First-principles data

We ran BLYP on Ca₅Bi₂O₂ (P4/mmm) (+3.6% biaxial strain parallel to (001)) and found that its ΔE vs. the undeformed cell is 20.69 meV per atom and its average in-plane normal stress (+ tensile, − compressive) is 3.527 GPa.

When CaPbSeO₆ (P312) is calculated with DD-PBE0, the calculated E_gap is 3.69 eV.

When Ti₄CrN₄ (I4/m) is calculated with GGA-PBEsol (remark: doubtful: two programs disagree under PBEsol), the maximum site-projected spin moment is 0.400 μ_B.

When La₆Bi₃PSe₂ (C2/m) is calculated with MACE-MPA-0 (machine-learned potential), the ΔEf is -1.46 eV/atom.

We ran PBEsol+DMFT on MnIrZn₄ (Immm) (remark: not the ground state) and found that its calculated E_gap is 0.00 eV.

When cubic HfO2 (Fm-3m) is calculated with GGA-PBEsol, the ΔEf is -3.62 eV/atom. In experiments on HfO2 (phase not stated), the formation enthalpy is -1094 kJ/mol.

We ran HSE12 on IrNi₆Au (P4/mmm) (at the lattice parameters of IrNi₆Cu) and found that its density of electronic states g(E) within roughly 0.2 eV on either side of the Fermi level is 0.253 states/eV per atom, its near-EF spin polarization is -28.35 % and its maximum site-projected spin moment is 1.064 μ_B.

We ran HSE on Pb3HgSe2Te2 (Amm2) and found that its calculated E_gap is 0.71 eV.